Cs$_3$Ta$_2$AsS$_{11}$ in No. 14 by r2SCAN+rVV10 -> average Bader volume per Cs atom 37.6 Å^3, average Bader volume per Ta atom 12.1 Å^3, average Bader volume per As atom 21.6 Å^3, average Bader volume per S atom 28.8 Å^3
FeRh$_3$ in No. 139 by r²SCAN -> average Bader volume per Fe atom 9.9 Å^3, average Bader volume per Rh atom 14.7 Å^3
Co$_2$ZrGe$_4$O$_{12}$ in No. 125 by r2SCAN+U -> average Bader volume per Co atom 9.9 Å^3, average Bader volume per Zr atom 9.7 Å^3, average Bader volume per Ge atom 7.3 Å^3, average Bader volume per O atom 13.4 Å^3
Sc2PtAl8 in P4/mmm by r²SCAN -> average Bader volume per Sc atom 11.6 Å^3, average Bader volume per Pt atom 38.8 Å^3, average Bader volume per Al atom 15.9 Å^3